| formula | space group | system | method | remark | VBM depth below vacuum [eV] |
|---|---|---|---|---|---|
| Ga6S2SeTe3 | Cm, No. 8 | 2D slab, 1 layer | LDA | doubtful | 5.47 |
| Bi2Li4Sr | R-3m, No. 166 | (11-20) slab, 4.8 Å film | HSE12+SOC | - | 3.39 |
| Mg2HgZnSe4 | I-42m | (100) surface, 8.9 Å film | HSEsol | - | 6.03 |
| BeCd2MgTe4 | Cm, No. 8 | (010) slab, 4.4 Å film | MS1 | - | 5.73 |
| ordered GaAs0.8Sb0.2 | I-4m2, No. 119 | (100) slab, 4.1 Å film | HSE | - | 5.21 |
| ordered HgSe0.6Te0.4 | Imm2, No. 44 | (010) slab, 11.1 Å film | optPBE-vdW | - | 5.20 |
| Br2Cl4OsRb2 | I4/mmm, No. 139 | (100) slab, 10.7 Å film | r²SCAN | - | 5.58 |
| Na2AgAsS4 | I-4 | (100) surface, 7.0 Å film | HSE | - | 6.54 |
| Hg2MgTe3 | Imm2, No. 44 | (100) slab, 9.2 Å film | TASK | - | 5.47 |
| AuCl4K5 | C2/m, No. 12 | (010) slab, 4.4 Å film | HSE | - | 5.27 |
| Ca2LaO6Sb | P2_1/c, No. 14 | (001) slab, 8.2 Å film | GGA-PBEsol | doubtful: the cells may differ in a second way, such as a distortion that only some of them made, so their differences needn't come from the stated change | 4.80 |
| I2Pb3S2 | C2/m, No. 12 | (001) slab, 16.2 Å film | HISS+SOC | - | 6.19 |
| tetragonal antiperovskite ClHLi2O | - | 2D slab, 1 layer | TASK | doubtful | 9.23 |
| Na2TiO3 | - | (001) film, about 8 Å thick | MGGAC | - | 5.48 |
| VPt3S2Se6 | Pm | sheet, 1 layer | HSE12s | - | 6.04 |
| SnZrBr6 | R-3 | (11-20) surface, 17.1 Å film | HISS | - | 7.54 |